DFT results

With band-to-band tunnelling in the simulated diode, from HSE06-matched PBE bands, we obtain for a 1.4-micron Al$_2$GaInP$_4$ layer with 3E16/cm³ doping (remark: an upper limit) a log10 of the tunneling current density at breakdown of -20 A/cm².
With r2SCAN, we obtain for Na$_7$Lu$_8$AuS$_{16}$ in C2, no. 5 an E$_{hull}$ (compound itself excluded from the hull) of 22 meV per atom.
Calculations on GaSe:Zn (N_Zn = 10^17.8 cm⁻³, T$_{growth}$ = 900 °C, anion share = 0.9) with HSE06 defect energies in mass action yield a decimal logarithm of the hole number density per cubic centimetre of 16.13 and a supersaturation (μ − μ$_{sat}$) of -0.0590 eV.
Calculations on BaPdAg in P6$_3$/mmc, no. 194 with r2SCAN yield an enthalpy of formation of -0.41 eV per atom.
Calculations on Zr$_4$Te$_3$ in C2/m, no. 12 with r2SCAN yield a net magnetization of 0.00 μB/atom.
Calculations on NbC/HfO$_2$ (2.8 nm)/SiO$_2$ (0.6 nm) with 1 N in the oxygen plane with LDA yield a threshold voltage (Vt) of -0.240 V, a log₁₀ of the leakage current density through the gate stack of -5.02 A/cm², a metal gate EWF of 3.97 eV and a separation work of 5.40 J/m2.
Calculations on CsAlTiO$_4$ in F-43m, no. 216 with HSE06 yield a calculated direct band gap of 6.04 eV.
Calculations on alpha-quartz GeO$_2$ in P3$_1$21, no. 152 with HSE06 yield a calculated direct band gap of 5.53 eV. In experiments on it, the band gap is 6.6 eV (hexagonal, quartz type).
Calculations on ZrAsTe in Immm, no. 71 with r2SCAN+rVV10 yield an enthalpy of formation of -1.04 eV per atom.
With r2SCAN+rVV10, we obtain for Cs$_2$TeI$_4$ in P4/mmm, no. 123 an enthalpy of formation of -1.07 eV per atom.
With r2SCAN, we obtain for PdPtCu in P-3m1, no. 164 (remark: the magnetic order is undecided) a net magnetization of 0.08 μB/atom.
Calculations on Ag2ZnBr4 in Fddd with HSE06 yield a calculated energy band gap of 2.96 eV.
Calculations on TlInCl$_6$ in R-3, no. 148 with r2SCAN+rVV10 yield a calculated energy band gap of 1.77 eV.
With r2SCAN, we obtain for Tl$_2$EuTe$_2$ in P-3m1, no. 164 an enthalpy of formation of -0.98 eV per atom.
Calculations on BaNiS$_2$ in P4/nmm, no. 129 with PBE yield a crystallographic density D$_x$ of 4.95 g/cm3, an E$_{hull}$ (compound itself excluded from the hull) of 29 meV per atom, a cohesive energy (E$_{coh}$) of 4.42 eV per atom and a DOS at E$_F$ of 0.35 per eV per atom. In the lab, BaNiS2 (P4/nmm) shows a density of 4.94 g/cm³ (tetragonal, single crystal, directly measured density).
With PBE-D3, we obtain for Me2NGeCl3 (T = 450 °C) a reaction energy ΔE on oxide of -0.15 eV, a log₁₀ of the selectivity S for oxide of 1.04, a log₁₀ of the saturation dose for coating the hole, in Pa·s of 3.31 and a log10 fractional coverage, slower-reacting surface of -0.61.